{"formula": "CHC on F/Ru(0001) at an F precoverage of 11.8 atoms/nm²", "case": "1.02 nm² cell", "xc": "rev-vdW-DF2", "remark": "this method missed its lab check on clean surfaces", "E_f (vs. CH₄(g), H₂(g)) [eV]": 3.79, "change in adsorption energy relative to the clean surface (positive = weaker binding) [eV]": 1.95}
{"formula": "one Ta atom on a free-standing trigonal-prismatic (1H) WS₂ monolayer with two adjacent S top-bottom pairs missing", "xc": "HSE06+rVV10 on r²SCAN+rVV10 geometries", "remark": "the same calculation in r2SCAN+rVV10 missed its lab check", "E_bind at the most favourable binding site, free-atom reference, positive when bound [eV]": 7.09, "penetration transition-state energy vs. free atom [eV]": -4.44, "lowest-energy-site energy with respect to an adatom on the pristine monolayer [eV]": -4.93, "ETS for penetration vs. adatom on the pristine sheet [eV]": -2.28}
{"formula": "CH₃NC(ads) → CH₂NC(ads) + H(ads) on the Mo(110) surface", "xc": "RPBE//rev-vdW-DF2", "ETS − EIS, with the adsorbed reactant as initial state [eV]": 1.06}
{"formula": "cluster of 4 Ta atoms on a single layer of 1T-HfS₂", "case": "unreacted with the surface", "xc": "r²SCAN+rVV10", "remark": "this method missed its lab check; rests on an intact structure that is metastable against reacting with the surface; the flat form isn't level", "energy of the heaped or upright form less the flat-lying form [eV]": -0.42}